DFT results

crystal, space group, system, functional, surface energy [J/m²]
NaHgAsS4(100) surface, I-4, -, r²SCAN+rVV10, 0.33
CrB3(10-14) surface, R-3m, no spin, r2SCAN, 2.38
BaPbTi2O6(114) surface, I4mm, -, r2SCAN, 1.01
Zr3TaC4(100) surface, Pm-3m, -, r2SCAN, 1.64